First-principles data

crystal & space group & method & ΔEf [eV/atom] \\
\hline
RuSiAsP & Pnma, #62 & DFT-PBEsol & -0.4 \\
Sm2MgPdO6 (samarium magnesium palladium oxide) & P21/c, #14 & DFT-r2SCAN & -2.7 \\